Simulation summary

cubic indium(III) oxide, Ti$_\text{In}$–V$_\text{In}$ pair
functional: r2SCAN
remark: the host may rearrange around Ti_In–v_In(+1)
trap level E$_t$ − E$_v$ (+1/−2): 0.97 eV

K2NiF4-type calcium orthogermanate, V$_\text{O}$ center, site 4e at 0 0 0.16
functional: HSE06
remark: further charges may be stable
trap level E$_t$ − E$_v$ (+2/0): 3.15 eV
trap depth E$_c$ − E$_t$ (+2/0): 1.93 eV

defect chalcopyrite CdAl2Te4 in I-4, Al vacancy, site 2b at 0 0 0.5
functional: HSE06
remark: further charges may be stable
trap level E$_t$ − E$_v$ (−1/−2): 1.24 eV
trap depth E$_c$ − E$_t$ (−1/−2): 1.34 eV
trap level E$_t$ − E$_v$ (−2/−3): 1.61 eV
trap depth E$_c$ − E$_t$ (−2/−3): 0.96 eV

PdGeSeS$_2$ in C2/m, F$_\text{Se}$ center
functional: r2SCAN+rVV10 with HSE06 band edges
trap level E$_t$ − E$_v$ (+1/0): 1.15 eV
trap depth E$_c$ − E$_t$ (+1/0): 0.89 eV
trap level E$_t$ − E$_v$ (0/−1): 1.51 eV
trap depth E$_c$ − E$_t$ (0/−1): 0.53 eV

cassiterite (tin dioxide), In$_\text{Sn}$–V$_\text{O}$ pair
functional: PBE0
remark: at or just beyond a band edge in HSE06
trap level E$_t$ − E$_v$ (+1/−1): 3.24 eV
trap depth E$_c$ − E$_t$ (+1/−1): 0.31 eV

Cu2O3 in Fdd2, N on O's site, site 16b at 0.02 0.33 0.12
functional: r2SCAN with HSE06 band edges
trap level E$_t$ − E$_v$ (+1/0): 0.91 eV
trap depth E$_c$ − E$_t$ (+1/0): 0.63 eV

Bi$_2$ZnZrO$_6$ in R3, Sn$_\text{Bi}$ center, site 3a at 0 0 0.5
functional: DD-RSH-CAM
trap level E$_t$ − E$_v$ (+1/−1): 2.95 eV
trap depth E$_c$ − E$_t$ (+1/−1): 1.89 eV

4H-silicon carbide, As$_\text{Si}$–V$_\text{C}$ pair
functional: HSE06
remark: at or just beyond a band edge in HSE06
trap level E$_t$ − E$_v$ (−1/−2): 3.14 eV
trap depth E$_c$ − E$_t$ (−1/−2): 0.00 eV

MgZrN2 in R-3m, Al on Mg's site
functional: HSE06
remark: further charges may be stable
trap level E$_t$ − E$_v$ (+1/0): 2.04 eV
trap depth E$_c$ − E$_t$ (+1/0): 0.00 eV

GeSiS$_3$ in P2$_1$/c, V$_\text{Ge}$ center
functional: HSE06
remark: further charges may be stable
trap level E$_t$ − E$_v$ (0/−2): 1.18 eV
trap depth E$_c$ − E$_t$ (0/−2): 1.71 eV

perovskite BaZrS3 in Pnma, Al on Zr's site
functional: HSE06
remark: further charges may be stable
trap level E$_t$ − E$_v$ (+3/−1): 0.87 eV
trap depth E$_c$ − E$_t$ (+3/−1): 0.94 eV

Ga4AsP3 in P-43m, P vacancy
functional: HSE06
trap level E$_t$ − E$_v$ (+3/+1): 0.15 eV
trap depth E$_c$ − E$_t$ (+3/+1): 1.79 eV
trap level E$_t$ − E$_v$ (+1/−1): 0.85 eV
trap depth E$_c$ − E$_t$ (+1/−1): 1.09 eV